formula  space group  system  method  result
MnIr₂Co  P4/mmm  neutral V_Co, supercell size: 32 atoms  HSE03  cell spin magnetic moment 43.2 Bohr magnetons; maximum site-projected spin moment 3.916 Bohr magnetons
Zr3CoSi3  C2/m  neutral Zr vacancy (10-fold site), 42-atom cell  r²SCAN  electronic DOS in a window of about ±0.4 eV centered on the Fermi energy 0.505 states/eV per atom
Ca₂Au₃InGa₄  P-4m2  Cd_Ga (site 1 of 3), 5% Cd substitution  r²SCAN  electronic DOS in a window of about ±0.4 eV centered on the Fermi energy 0.407 states/eV per atom
cubic perovskite potassium nickel trifluoride  -  Tl_K, site fraction 1/6  GGA-PBEsol  cell spin magnetic moment 0.001 Bohr magnetons; maximum site-projected spin moment 1.508 Bohr magnetons